Q: What does LAK on r²SCAN geometries give for MgZnO2:Sb (space group Pmc2₁) with Sb substituting 6.25% of Mg, [Sb_Mg] = 1.3×10²¹ cm⁻³ (ordered alloy, charge-neutral dopants repeated periodically, cell at the pristine-host r2SCAN lattice, dopant site symmetry m (Cs), spin-orbit omitted) (remark: the same calculation in HSE06 missed its lab check; another form is close in energy, and other methods may prefer it)?
A: The calculated change in the band gap (undoped host with as many electrons in jellium) is -0.011 eV, the rise of the absorption edge (undoped host with as many electrons in jellium) is 1.085 eV, the optical effective mass (undoped host with as many electrons in jellium) is 0.504 m_e and the unscreened plasma energy (undoped host with as many electrons in jellium) is 1.90 eV.

Task: estimate the LAK on r²SCAN geometries result for Zn2SnO4 (P4122) with Hf at 3.12% of the Zn positions and a dopant density of 7.7×10^20 cm^-3 (neutral dopant in a periodic supercell, site coordinated by 6 O, undoped r2SCAN lattice parameters, without SOC) (remark: the same calculation in HSE06 missed its lab check).
Answer: calculated change in the band gap (undoped host with as many electrons in jellium) -0.008 eV, rise of the absorption edge (undoped host with as many electrons in jellium) 1.353 eV, optical effective mass (undoped host with as many electrons in jellium) 0.465 m_e and unscreened plasma energy (undoped host with as many electrons in jellium) 2.14 eV

Q: What does DFT-r2SCAN give for ZnTe:Na (F-43m, [Na] = 1.1×10²¹ cm⁻³, 6.25% of the Zn sublattice) (periodic impurity array (q = 0), undoped r2SCAN+rVV10 latt. params., w/o SOC) (remark: the same calculation in HSE06 missed its lab check)?
A: The calculated change in the band gap (undoped host with as many holes in jellium) is 0.020 eV, the rise of the absorption edge (undoped host with as many holes in jellium) is 0.472 eV, the optical effective mass (undoped host with as many holes in jellium) is 0.547 m_e and the unscreened plasma energy (undoped host with as many holes in jellium) is 1.67 eV.

Task: estimate the TASK on r²SCAN geometries result for cubic SrTiO3 (Pm-3m) with Nb at 6.25% of the Ti positions and a dopant density of 1.0 × 10²¹ /cm³ (neutral dopants in a periodic supercell, undoped r2SCAN lattice parameters, without SOC) (remark: the same calculation in HSE06 missed its lab check; forms that distort the whole host were lower).
Answer: calculated change in the band gap (undoped host with as many electrons in jellium) 0.101 eV, optical effective mass (undoped host with as many electrons in jellium) 0.763 m_e and unscreened plasma energy (undoped host with as many electrons in jellium) 1.38 eV

Task: estimate the LAK on r²SCAN+rVV10 geometries result for 2H-WS2 (P63/mmc) with I on 6.25% of the S sites (2.3×10²¹ cm⁻³) (bulk layered crystal, periodic array of neutral dopants, at the undoped r2SCAN+rVV10 lattice, no spin-orbit coupling) (remark: the same calculation in HSE06 missed its lab check).
Answer: calculated change in the band gap (undoped host with as many electrons in jellium) -0.001 eV

Q: What does TASK on r²SCAN geometries give for the Ia-3 phase of In2O3 in which bromine substitutes for 4.17% of the oxygen atoms (1.9×10²¹ dopants per cm³) (neutral dopants in a periodic supercell, undoped r2SCAN lattice parameters, without SOC) (remark: the same calculation in HSE06 missed its lab check)?
A: The calculated change in the band gap (undoped host with as many electrons in jellium) is -0.098 eV, the rise of the absorption edge (undoped host with as many electrons in jellium) is 1.543 eV, the optical effective mass (undoped host with as many electrons in jellium) is 0.458 m_e and the unscreened plasma energy (undoped host with as many electrons in jellium) is 2.40 eV.

Q: What does LAK on r²SCAN geometries give for InP (F-43m) with Hg on 3.12% of the In sites (6.1×10²⁰ cm⁻³) (periodic array of neutral dopants, at the undoped r2SCAN+rVV10 lattice, no spin-orbit coupling) (remark: the same calculation in HSE06 missed its lab check)?
A: The calculated change in the band gap (undoped host with as many holes in jellium) is 0.009 eV, the rise of the absorption edge (undoped host with as many holes in jellium) is 0.324 eV, the optical effective mass (undoped host with as many holes in jellium) is 0.554 m_e and the unscreened plasma energy (undoped host with as many holes in jellium) is 1.24 eV.

Q: What does DFT-r2SCAN give for cubic BN (F-43m) with O at 6.25% of the N positions and a dopant density of 5.3 × 10²¹ /cm³ (neutral dopants in a periodic supercell, undoped r2SCAN lattice parameters, without SOC) (remark: the same calculation in HSE06 missed its lab check)?
A: The calculated change in the band gap (undoped host with as many electrons in jellium) is -0.047 eV, the optical effective mass (undoped host with as many electrons in jellium) is 0.478 m_e and the unscreened plasma energy (undoped host with as many electrons in jellium) is 3.91 eV.

Q: What does LAK on r²SCAN geometries give for Sb_Sn-doped Zn2SnO4 (P4122) at 12.5% site fraction, 1.5×10²¹ Sb/cm³ (neutral dopants in a periodic supercell, undoped r2SCAN lattice parameters, without SOC) (remark: the same calculation in HSE06 missed its lab check)?
A: The calculated change in the band gap (undoped host with as many electrons in jellium) is -0.008 eV, the rise of the absorption edge (undoped host with as many electrons in jellium) is 1.353 eV, the optical effective mass (undoped host with as many electrons in jellium) is 0.465 m_e and the unscreened plasma energy (undoped host with as many electrons in jellium) is 2.14 eV.

Q: What does LAK on r²SCAN geometries give for cubic BN (F-43m) with Se on 6.25% of the N sites (5.3×10²¹ cm⁻³) (periodic array of neutral dopants, at the undoped r2SCAN lattice, no spin-orbit coupling) (remark: the same calculation in HSE06 missed its lab check)?
A: The calculated change in the band gap (undoped host with as many electrons in jellium) is -0.099 eV, the optical effective mass (undoped host with as many electrons in jellium) is 0.482 m_e and the unscreened plasma energy (undoped host with as many electrons in jellium) is 3.90 eV.